| Formula | Symmetry | Functional | Remark | Result |
|---|---|---|---|---|
| RbTlPdF3Br | Pm | r2SCAN | doubtful | hole eff. mass (directional harmonic avg.) 2.460 m0 |
| PbHgLi2O4 | #121 | PBEsol | doubtful: the gap is so narrow that the bands may be inverted | hole eff. mass (directional harmonic avg.) 2.386 m0 |
| BaGa2H6 | R3m | GAM | doubtful | hole eff. mass (directional harmonic avg.) 1.177 m0 |
| Ca2Rb2H4ClF | #139 | r2SCAN | - | hole eff. mass (directional harmonic avg.) 0.891 m0 |
| BiLi2K | #59 | r2SCAN | - | hole eff. mass (directional harmonic avg.) 0.255 m0; ω_max(Γ) of the simulation cell 379.7 1/cm |
| AlZnCl4 | #2 | optB88-vdW | doubtful | hole eff. mass (directional harmonic avg.) 4.313 m0 |
| AlScO3 | #161 | AM05 | - | hole eff. mass (directional harmonic avg.) 1.111 m0 |
| YAg2CsCl6 | #148 | PBEsol | doubtful | hole eff. mass (directional harmonic avg.) 2.989 m0 |
| Al2GaAs3 | #20 | mTASK | - | hole eff. mass (directional harmonic avg.) 0.259 m0 |
| ordered Sc1.5In0.5YN3 | #156 | r2SCAN | - | hole eff. mass (directional harmonic avg.) 0.605 m0 |
| In2AgNaS4 | #82 | PBEsol | - | hole eff. mass (directional harmonic avg.) 0.486 m0; GH 12.16 GPa; aggregate Young's modulus Y (VRH) 33.65 GPa; c11 60.75 GPa; c12 43.78 GPa |
| AlInMgO4 | #160 | mBJ | - | hole eff. mass (directional harmonic avg.) 3.032 m0 |